DFT results

MnTe (P63/mmc), +1.5% biaxial strain in the (11-20) plane; MACE-MPA-0 (machine-learned potential); strain energy 1.668 meV per atom; mean in-plane stress σ_∥ (positive = tensile) 0.746 GPa
orthorhombic tridymite (silica) (C222_1), +1.5% biaxial strain parallel to (001); Vashishta (force field); strain energy 1.298 meV per atom; mean in-plane stress σ_∥ (positive = tensile) 0.942 GPa
MoWO6 (Pmm2), -2.4% biaxial strain parallel to (001); PET-OMat-S (machine-learned potential); strain energy 22.17 meV per atom; mean in-plane stress σ_∥ (positive = tensile) -10.02 GPa
Zr2PbBaO6 (Pmm2), +3% equibiaxial strain in (100), other strain components zero; MACE-MPA-0 (machine-learned potential); strain energy 23.00 meV per atom; mean in-plane stress σ_∥ (positive = tensile) 7.046 GPa
rock-salt NbC (Fm-3m), +0.75% biaxial strain in the (001) plane; MEAM (force field); strain energy 2.356 meV per atom; mean in-plane stress σ_∥ (positive = tensile) 4.181 GPa
zirconia (Pca2_1), +1.5% [010] uniaxial strain; GGA-PBE; strain energy 2.349 meV per atom; uniaxial stress (+ tensile, − compressive) 4.502 GPa
diamond (carbon), +2% biaxial strain parallel to (001); CHGNet 0.3.0 (machine-learned potential); strain energy 9.375 meV per atom; mean in-plane stress σ_∥ (positive = tensile) 13.56 GPa
MgSnO2, 2D sheet, uniaxially strained by +3% along a shortest lattice vector; GGA-PBE; strain energy 3.083 meV per atom; uniaxial stress (tension positive) 0.903 N/m